DFT results

clean tungsten (110) surface, reaction C6H6N* + NH3 → aniline + NH2* at a full inhibitor layer of aniline (bound by aniline → C6H6N* + ½ H2; 2.7 per nm²), 1.48 nm² periodic slab, gas held at 10 Pa by transition-state theory on rev-vdW-DF2//r²SCAN+rVV10 (remark: r2SCAN+rVV10 missed its lab check on layers' densities and losses) → log10 of the reverse rate constant in s⁻¹ (250 °C) 13.0, Arrhenius activation energy of desorption of the gaseous product (250 °C) 1.05 eV, log10 of the rate constant of desorption of the gaseous product in s⁻¹ (250 °C) 9.4, log10 of the reaction probability per collision (250 °C) -11.5